DFT results

At the PBE level, the V_N[0] defect (next to 2 Mo and 4 W) in ordered W₀.₅Mo₀.₅N [Pmm2] (periodic cell with 32 atoms) shows a mean outward displacement of first-shell atoms from the defect site of -0.025 Å and a largest atomic shift in the host crystal of 0.057 Å.
According to r2SCAN, the Sn_Ge[0] defect (site 1 of 6) in SnSi₂Ge₃ [P3m1] (periodic cell with 48 atoms) has a mean outward displacement of first-shell atoms from the defect site of 0.116 Å and a largest atomic shift in the host crystal of 0.144 Å.
At the PBE+D3(BJ) level, a neutral S-on-Se antisite in Al2SeS [R3m] (28-atom cell) shows a mean outward displacement of first-shell atoms from the defect site of -0.045 Å and a largest atomic shift in the host crystal of 0.053 Å.
According to PBEsol, the V_As[0] defect (site 1 of 3) in Mg₃As₂ (magnesium arsenide) [P4₂/nmc] (periodic cell with 40 atoms) has a mean outward displacement of first-shell atoms from the defect site of -0.082 Å and a largest atomic shift in the host crystal of 0.262 Å.